At the ωB97X-D3(BJ) level, the gas-phase reaction MoCp2 + SiH(OSiH3)3 → MoH(Si(OSiH3)3)Cp2 (second reactant: a molecular model of a hydride; surface modeled: silica) shows a first reactant's Hirshfeld charge on molybdenum of 0.36 e, a H–Si interatomic distance for the bond undergoing reaction in the second reactant of 1.47 Å and a Mayer bond index for the H-Si bond that reacts in the second reactant of 0.97.